Task: estimate the scalar-relativistic r2SCAN result for an isolated pair of neutral Na and Cr atoms (lowest electronic state found, positive if the Cr end is positive).
Answer: electric dipole moment μ(r = 1.6 Å) -2.02 D, electric dipole moment μ(r = 1.8 Å) -1.62 D, electric dipole moment μ(r = 2 Å) -1.55 D, electric dipole moment μ(r = 2.2 Å) -1.59 D, electric dipole moment μ(r = 2.4 Å) -1.68 D and electric dipole moment μ(r = 2.6 Å) -1.81 D

Q: What does PBE0-D3(BJ) give for gaseous AsH?
A: The electric dipole moment is 0.14 D, the orbital energy of the HOMO is -6.99 eV, the calculated E_gap (HOMO-LUMO) is 4.14 eV, the vibrational zero-point energy is 12.9 kJ/mol, the S⦵(298 K) is 208 J/(mol K) and the harmonic wavenumber of the most intense infrared absorption is 2162 cm-1.

Q: What does ωB97M-V without VV10//ωB97X-D3(BJ) give for gaseous Ru(Me-amd)2(CO)2 (name: dicarbonylbis(N,N'-dimethylacetamidinato)ruthenium)?
A: The μ is 4.23 D.

Task: estimate the scalar-relativistic r2SCAN result for a two-atom system of uncharged Ga and Rb in free space (lowest-energy state found, μ > 0 for Rb(δ+) polarity).
Answer: electric dipole moment μ(r = 0.6 Å) 2.61 D, electric dipole moment μ(r = 0.7 Å) 3.90 D, electric dipole moment μ(r = 0.8 Å) 4.48 D, electric dipole moment μ(r = 0.9 Å) 5.03 D, electric dipole moment μ(r = 1 Å) 5.50 D and electric dipole moment μ(r = 1.1 Å) 5.91 D

Task: estimate the scalar-relativistic r2SCAN result for a two-atom system of uncharged He and F in free space (lowest-energy state found, μ > 0 for F(δ+) polarity).
Answer: electric dipole moment μ(r = 0.25 Å) 3.47 D, electric dipole moment μ(r = 0.3 Å) 3.37 D, electric dipole moment μ(r = 0.35 Å) 3.26 D, electric dipole moment μ(r = 0.4 Å) 3.16 D, electric dipole moment μ(r = 0.45 Å) 3.08 D and electric dipole moment μ(r = 0.5 Å) 3.00 D

Task: estimate the scalar-relativistic r2SCAN result for a two-atom system of uncharged B and Lu in free space (lowest-energy state found, μ > 0 for Lu(δ+) polarity).
Answer: electric dipole moment μ(r = 1.6 Å) 6.37 D, electric dipole moment μ(r = 1.8 Å) 3.74 D and electric dipole moment μ(r = 2 Å) 3.04 D

Q: What does PBE0-D3(BJ) give for gaseous YCp2Ph?
A: The electric dipole moment is 1.18 D, the orbital energy of the HOMO is -6.38 eV, the calculated E_gap (HOMO-LUMO) is 5.11 eV, the vibrational zero-point energy is 673.4 kJ/mol, the S⦵(298 K) is 538 J/(mol K) and the harmonic wavenumber of the most intense infrared absorption is 794 cm-1.

Q: What does scalar-relativistic r2SCAN give for an isolated pair of neutral O and Cs atoms (lowest electronic state found, positive if the Cs end is positive)?
A: The electric dipole moment μ(r = 1.8 Å) is 4.19 D and the electric dipole moment μ(r = 2 Å) is 5.45 D.

Task: estimate the ωB97M-V without VV10//ωB97X-D3(BJ) result for gaseous GaF (name: gallium monofluoride).
Answer: μ 2.47 D

Q: What does ωB97M-V without VV10//ωB97X-D3(BJ) give for gaseous Cu(PF3) (name: (trifluorophosphine)copper)?
A: The μ is 1.84 D.

Task: estimate the scalar-relativistic r2SCAN result for a two-atom system of uncharged Si and Kr in free space (lowest-energy state found, μ > 0 for Kr(δ+) polarity).
Answer: electric dipole moment μ(r = 1.1 Å) 4.58 D, electric dipole moment μ(r = 1.2 Å) 4.58 D, electric dipole moment μ(r = 1.3 Å) 4.64 D, electric dipole moment μ(r = 1.4 Å) 4.69 D, electric dipole moment μ(r = 1.5 Å) 4.72 D and electric dipole moment μ(r = 1.6 Å) 4.67 D

Task: estimate the ωB97M-V without VV10//ωB97X-D3(BJ) result for gaseous Mo(PhEt)2 (name: bis(ethylbenzene)molybdenum).
Answer: μ 0.39 D

Task: estimate the scalar-relativistic r2SCAN result for a two-atom system of uncharged V and Tc in free space (lowest-energy state found, μ > 0 for Tc(δ+) polarity).
Answer: electric dipole moment μ(r = 1.2 Å) -1.51 D, electric dipole moment μ(r = 1.3 Å) -1.04 D, electric dipole moment μ(r = 1.4 Å) -0.81 D, electric dipole moment μ(r = 1.5 Å) -0.67 D and electric dipole moment μ(r = 1.6 Å) -0.57 D

Q: What does PBE0-D3(BJ) give for gaseous Mn(triaz)2 (triaz: 1,3-diisopropyltriazenido)?
A: The electric dipole moment is 0.00 D, the orbital energy of the HOMO is -5.92 eV, the calculated E_gap (HOMO-LUMO) is 5.10 eV, the vibrational zero-point energy is 1070.0 kJ/mol, the S⦵(298 K) is 716 J/(mol K) and the harmonic wavenumber of the most intense infrared absorption is 1416 cm-1.

Q: What does ωB97X-D3(BJ) give for gaseous MoO2(CH3CH(CH3)O)Cl?
A: The dipole moment μ is 4.16 D.

Task: estimate the ωB97X-D3(BJ) result for gaseous SiI(OSiH3)3.
Answer: dipole moment μ 0.03 D

Task: estimate the scalar-relativistic r2SCAN result for a two-atom system of uncharged Au and Hg in free space (lowest-energy state found, μ > 0 for Hg(δ+) polarity).
Answer: electric dipole moment μ(r = 1 Å) -0.20 D, electric dipole moment μ(r = 1.1 Å) -0.30 D, electric dipole moment μ(r = 1.2 Å) -0.53 D, electric dipole moment μ(r = 1.3 Å) 0.00 D, electric dipole moment μ(r = 1.4 Å) 0.18 D and electric dipole moment μ(r = 1.5 Å) 0.27 D

Task: estimate the PBE0-D3(BJ) result for gaseous WF2(OH)4.
Answer: electric dipole moment 0.89 D, orbital energy of the HOMO -9.43 eV, calculated E_gap (HOMO-LUMO) 6.56 eV, vibrational zero-point energy 157.1 kJ/mol, S⦵(298 K) 409 J/(mol K) and harmonic wavenumber of the most intense infrared absorption 3893 cm-1

Q: What does scalar-relativistic r2SCAN give for a two-atom system of uncharged O and Mn in free space (lowest-energy state found, μ > 0 for Mn(δ+) polarity)?
A: The electric dipole moment μ(r = 0.4 Å) is 0.88 D, the electric dipole moment μ(r = 0.45 Å) is -0.72 D, the electric dipole moment μ(r = 0.5 Å) is -0.67 D, the electric dipole moment μ(r = 0.6 Å) is -2.61 D, the electric dipole moment μ(r = 0.7 Å) is -3.37 D and the electric dipole moment μ(r = 0.8 Å) is -3.34 D.

Task: estimate the ωB97X-D3(BJ) result for gaseous Ni(tmeda)Cl2 (tmeda: tetramethylethylenediamine).
Answer: dipole moment μ 8.09 D

Q: What does scalar-relativistic r2SCAN give for an isolated pair of neutral As and Hf atoms (lowest electronic state found, positive if the Hf end is positive)?
A: The electric dipole moment μ(r = 1.4 Å) is -0.66 D, the electric dipole moment μ(r = 1.5 Å) is 0.51 D, the electric dipole moment μ(r = 1.6 Å) is 0.98 D, the electric dipole moment μ(r = 1.8 Å) is 2.94 D, the electric dipole moment μ(r = 2 Å) is 4.03 D and the electric dipole moment μ(r = 2.2 Å) is 4.61 D.

Q: What does PBE0-D3(BJ) give for gaseous CHICO?
A: The dipole moment μ is 1.23 D, the E(HOMO) is -6.75 eV, the calculated ΔE_HOMO-LUMO is 4.43 eV, the E_ZPE is 61.1 kJ/mol and the standard absolute entropy, 298 K is 303 J/(mol K).

Q: What does scalar-relativistic r2SCAN give for an isolated pair of neutral Al and Hf atoms (lowest electronic state found, positive if the Hf end is positive)?
A: The electric dipole moment μ(r = 1.2 Å) is 2.92 D, the electric dipole moment μ(r = 1.3 Å) is 1.82 D, the electric dipole moment μ(r = 1.4 Å) is 1.86 D, the electric dipole moment μ(r = 1.5 Å) is 1.87 D, the electric dipole moment μ(r = 1.6 Å) is 1.85 D and the electric dipole moment μ(r = 1.8 Å) is 1.86 D.

Task: estimate the ωB97M-V without VV10//ωB97X-D3(BJ) result for gaseous Mo(CO)4(PH3) (name: tetracarbonyl(phosphine)molybdenum).
Answer: μ 4.73 D